First-principles data

crystal, symmetry, system, theory, remark, result
H2O2-induced oxidation in water of the Ga–As linkage in a Ga(OH)2(H2O)–AsH2 cluster representing GaAs, -, "+2 explicit H₂O, c(etchant) = 1 mol/L, stepwise oxidation, alternative to the most favorable path found", ωB97M-V/C-PCM//B3LYP-D4, "this method missed its lab check; probably too high, as this functional overestimates saddles with a long O-O bond; the metal has fewer neighbors than in many solids, so may react far more easily than its film; the metal may hold too few waters; ωB97M-V's barriers on metals are below measured ones", Δ‡G at 25 °C (greatest increase from the reactants or any preceding local minimum) 120.2 kJ/mol
"BuOH adsorbed on TiN(111), with a full layer of O in the places of the next N, and H on one O in three", -, associative (non-dissociative) adsorption at 1.08 nm⁻², r²SCAN+rVV10, an idealized termination, "surface deformation energy 0.10 eV; deformation energy of the adsorbate 0.08 eV; interaction energy (E_int) of the distorted fragments, adsorbate and surface -1.14 eV; adsorption energy contribution from nonlocal vdW correlation -0.39 eV"
CdF2(111), -, "reaction Cd* + 2 F* + 2 Al(CH3)3(g) → Cd vacancy + Cd(CH3)2(g) + 2 AlF(CH3)2(g) at a top Cd atom (originally bonded to 7 F), 1.50 nm² cell", RPBE//r²SCAN+rVV10, r2SCAN+rVV10 missed its lab check on which materials etch, overall reaction energy per atom removed -0.26 eV
"Ru(0001), with a quarter layer of O in hcp hollows (2×2)", -, "surface Ru atom (bonded to H and 9 Ru, and to P of the adsorbate; 1.1 Å below the adsorbate-free surface's top heavy atom) beside reacted PH3 (split into PH2 (on Ru) and H (on Ru)), coverage 0.99 per nm²", r²SCAN+rVV10, other products may be lower, bonded Ru–H distance 1.78 angstrom; minimum Ru–Ru bond length 2.63 angstrom; largest bond length d(Ru–Ru) 2.75 angstrom; Ru(surface)-P(adsorbate) bond distance 2.28 angstrom
one Al atom filling a single Co vacancy 3.0 Å beneath the Co/Si-terminated (100) facet of CoSi, -, -, RPBE on rescaled rev-vdW-DF2 geometries, the same calculation in rev-vdW-DF2 missed its lab check on pure metals; the clean slab may be magnetic, "reaction energy for substituting Al for Co, consuming solid Al and forming ferromagnetic solid Co 1.19 eV"
polar orthorhombic (Pca21) HfO2 with Sn on 12.5% of the cation sites, -, "zero stress, one Hf28Sn4O64 special quasirandom structure (SQS)", r²SCAN+rVV10, not checked against measurements, polycrystalline bulk modulus in the Hill approximation 198 GPa; VRH shear modulus 114 GPa
the gas-phase dissociative electron attachment e⁻ + ZrMeF2 → ZrF2 + CH3⁻, -, -, r²SCAN-D4//ωB97X-D3(BJ), not checked against measurements; a ground state's spin is unsure, thermochemical threshold E_th(0 K) 3.16 eV
the reaction SiH2Br* → SiH2* + Br* on Mo(321), -, -, RPBE//rev-vdW-DF2, -, transition-state energy relative to the adsorbed reactant 0.24 eV
gaseous Cr(PF3)3⁺, -, "sextet, cation of: tris(trifluorophosphine)chromium", ωB97X-D3(BJ), -, center–ligand internuclear distance R(Cr–P) 2.502 angstrom; smallest angle between two Cr–P bonds at the same Cr atom 119 deg; ∠(P–Cr–P)_max 121 deg
alpha-Al2O3, R-3c, Se on O's site, DD-RSH-CAM, the host's gap may be too wide, charge-state transition level (5+/4+) referenced to the VBM 2.31 eV; charge-state transition level (5+/4+) under the CBM 7.67 eV
first saddle point along the reaction coordinate for Si–Ge cleavage by HF2⁻ in water (SiGe modeled as a Si(GeH3)(OH)2-GeH3 cluster), -, "no further explicit waters, etchant at 1 mol/L, associative path; at this point: Si-F forms", ωB97M-V/SMD//B3LYP-D4, -, Wiberg bond order (WBO) of the silicon–germanium bond to the leaving group 0.90; partial charge on the central Si from IAO population analysis 1.20 e; IAO atomic charge on the departing Ge atom 0.15 e; WBI of the forming Si–F bond 0.19
gaseous SiCl2(OH)2, -, name: dichlorodihydroxysilane, binary-encounter-Bethe (BEB) theory on Hartree-Fock orbitals with an ωB97M-V threshold, not checked against measurements, total electron-impact ionization cross section at 100 eV 11.2 Å²; total electron-impact ionization cross section at 200 eV 9.11 Å²; total electron-impact ionization cross section at 500 eV 5.44 Å²; total electron-impact ionization cross section at 1000 eV 3.32 Å²
"initially bare Cu(111), after adsorbing 4.6 Br per nm²", -, 0.66 nm² cell, r²SCAN+rVV10, -, no. of broken back bonds (whole cell) 0.0
free-standing (-201) nanosheet of β-Ga2O3 (C2/m) containing 4 layers of cations, -, "bare slab, Miller indices for a 12.2 × 3.0 × 5.8 Å cell", r²SCAN+rVV10, "not checked against measurements; the film left that phase as it relaxed, and what it became depends on the search", cation Bader charge averaged over cation layer 1 on both sides (layer 1 = outermost) 1.93 e; cation Bader charge averaged over cation layer 2 on both sides (layer 1 = outermost) 1.93 e
a-InGaZnO4 containing one V_O (cooling rate = 270 K/ps), -, "model 1 (168 atoms/cell), Fermi level at E_C, reservoir ½O2", DD-PBE0, a learned potential made the glass; not checked against measurements; corrected for the glass's own relaxation, "ΔE_f of the most stable configuration among the sites, q = +2 3.09 eV"
single Ag adatom on Si(100)-(2×1):Cl (1 Cl per Si dimer atom), -, -, HSE06+D3(BJ)//r²SCAN+rVV10, the same calculation in r2SCAN+rVV10 missed its lab check on metal adatoms; may depend on the cell and k-mesh, "adatom adsorption energy, E_ads = E(slab+atom) − E(slab) − E(atom) -1.372 eV"